Formula & Space group & Case & Method & Remark & Result \\
\hline
Mn3Co2 & - & (001) film, about 9 Å thick ({11-21} on the underlying hexagonal axes), with Ir for the outermost Co & PBEsol & doubtful & electronic DOS in a window of about ±0.2 eV centered on the Fermi energy 1.278 states/eV per atom; spin polarization P close to the Fermi level 4.08 %; highest spin moment of any atom 2.992 μ_B \\
Pd$_3$Ag$_2$Sn & Cmmm, no. 65 & - & vdW-DF & - & electronic DOS in a window of about ±0.2 eV centered on the Fermi energy 0.261 states/eV per atom \\
Ru$_5$Ni$_2$(11$\bar{2}$0) & R$\bar{3}$m, no. 166 & 6.6 Å thick layer & vdW-DF2 & - & electronic DOS in a window of about ±0.2 eV centered on the Fermi energy 1.470 states/eV per atom \\
CoAuSn4 & - & (10-10) film, about 8 Å thick ({211} on the underlying cubic axes), with Bi for the outermost Sn & HSE12s & doubtful: a label or description may not fit the structure that was computed & electronic DOS in a window of about ±0.2 eV centered on the Fermi energy 0.389 states/eV per atom \\
Sc$_3$BiTe$_2$(001) & Immm, no. 71 & 12.4 Å thick layer & HSE06 & - & electronic DOS in a window of about ±0.2 eV centered on the Fermi energy 0.648 states/eV per atom \\
BaSrCuGe(11$\bar{2}$0) & R3m, no. 160 & 6.5 Å thick layer & PBEsol & - & electronic DOS in a window of about ±0.2 eV centered on the Fermi energy 0.650 states/eV per atom \\
VCo$_3$Ga$_2$(101) & P4/mmm, no. 123 & 10.4 Å thick layer & vdW-DF2 & - & electronic DOS in a window of about ±0.2 eV centered on the Fermi energy 0.730 states/eV per atom \\
Ta$_4$PtNi & - & slab cut parallel to the (101) plane, ~8 Å thick, outermost Ni replaced by Co & PBEsol & - & electronic DOS in a window of about ±0.2 eV centered on the Fermi energy 0.923 states/eV per atom \\
LaAu$_2$Zn$_2$ & I4/mmm, no. 139 & - & PBEsol & - & electronic DOS in a window of about ±0.2 eV centered on the Fermi energy 0.564 states/eV per atom \\
Hf2NbVN4 & Cm & (010) surface, 7.8 Å film & r²SCAN & - & electronic DOS in a window of about ±0.2 eV centered on the Fermi energy 0.396 states/eV per atom \\
HfCuSiAs(100) & P4/nmm, no. 129 & 5.4 Å thick layer & AM05 & - & electronic DOS in a window of about ±0.2 eV centered on the Fermi energy 0.729 states/eV per atom \\
LaCu2P2 & I4/mmm & (100) surface, 5.8 Å film & LDA & - & electronic DOS in a window of about ±0.2 eV centered on the Fermi energy 0.500 states/eV per atom \\
HfNbMnCo & F-43m & (110) surface, 4.3 Å film & PBEsol & - & electronic DOS in a window of about ±0.2 eV centered on the Fermi energy 1.197 states/eV per atom; spin polarization P close to the Fermi level -19.16 %; highest spin moment of any atom 1.121 μ_B \\
MgCoAs(110) & Pnma, no. 62 & 6.7 Å thick layer & r2SCAN+rVV10 & doubtful & electronic DOS in a window of about ±0.2 eV centered on the Fermi energy 0.290 states/eV per atom; spin polarization P close to the Fermi level 56.92 %; highest spin moment of any atom 1.619 μ_B \\
Sc$_3$MnNi$_2$(110) & P4/mmm, no. 123 & 4.4 Å thick layer & HSE06 & - & electronic DOS in a window of about ±0.2 eV centered on the Fermi energy 0.706 states/eV per atom; spin polarization P close to the Fermi level -17.18 %; highest spin moment of any atom 4.097 μ_B \\
RuRh2Co2Al5 & Cm & (010) surface, 4.1 Å film & PBEsol & - & electronic DOS in a window of about ±0.2 eV centered on the Fermi energy 0.806 states/eV per atom; spin polarization P close to the Fermi level -32.63 %; highest spin moment of any atom 1.174 μ_B \\
Sc4RuAg3 & P4/mmm & - & r²SCAN & - & electronic DOS in a window of about ±0.2 eV centered on the Fermi energy 0.680 states/eV per atom \\
Ti$_2$Au(001) & I4/mmm, no. 139 & 11.1 Å thick layer & r2SCAN+rVV10 & - & electronic DOS in a window of about ±0.2 eV centered on the Fermi energy 1.561 states/eV per atom \\
Fe4CoAl2 & R-3m & (0001) surface, 5.8 Å film & PBEsol & - & electronic DOS in a window of about ±0.2 eV centered on the Fermi energy 0.892 states/eV per atom; spin polarization P close to the Fermi level -24.44 %; highest spin moment of any atom 2.614 μ_B \\
SrZn & Pnma & (001) surface, 9.3 Å film & r2SCAN+D3(BJ)-ATM & - & electronic DOS in a window of about ±0.2 eV centered on the Fermi energy 0.841 states/eV per atom \\
PuRu$_2$Si$_2$ & I4/mmm, no. 139 & - & LDA & - & electronic DOS in a window of about ±0.2 eV centered on the Fermi energy 2.283 states/eV per atom; spin polarization P close to the Fermi level 76.74 %; highest spin moment of any atom 4.797 μ_B \\
Rh$_2$CuAl$_3$(101) & P4/mmm, no. 123 & 11.2 Å thick layer & HSE06 & - & electronic DOS in a window of about ±0.2 eV centered on the Fermi energy 0.254 states/eV per atom \\
HfCu$_2$(110) & I4/mmm, no. 139 & 11.5 Å thick layer & r²SCAN & - & electronic DOS in a window of about ±0.2 eV centered on the Fermi energy 0.423 states/eV per atom \\
Ni$_6$Ge$_2$Si(10$\bar{1}$0) & P$\bar{6}$2m, no. 189 & 11.1 Å thick layer & LDA & - & electronic DOS in a window of about ±0.2 eV centered on the Fermi energy 0.559 states/eV per atom \\